crystal & space group & method & remark & result \\
\hline
HgZn7Se4S4 & Pm, #6 & Stillinger-Weber (force field) & - & Voigt–Reuss–Hill shear modulus 32.44 GPa; Hill Young's modulus EH 85.64 GPa; highest Γ-point phonon frequency of the simulation cell 440.3 1/cm; formation energy referenced to the Pm phases of HgZn7S8 and HgZn7Se8 7.684 meV/atom \\
SnGeO4 & Cmmm & MACE-MPA-0 (machine-learned potential) & - & Voigt–Reuss–Hill shear modulus 103.2 GPa; Hill Young's modulus EH 262.2 GPa \\
HfPtBi & I4mm, #107 & SevenNet-0 (machine-learned potential) & - & Voigt–Reuss–Hill shear modulus 22.22 GPa; Hill Young's modulus EH 61.71 GPa; elastic constant C11 139.6 GPa; elastic constant C12 96.51 GPa; elastic constant C13 78.96 GPa; elastic constant C33 90.00 GPa \\
ScLaBiFeO6 & R3 & r2SCAN & not the ground state & Voigt–Reuss–Hill shear modulus 63.62 GPa; Hill Young's modulus EH 163.2 GPa; elastic constant C11 262.9 GPa; elastic constant C12 122.5 GPa; elastic constant C13 70.36 GPa; elastic constant C33 145.7 GPa \\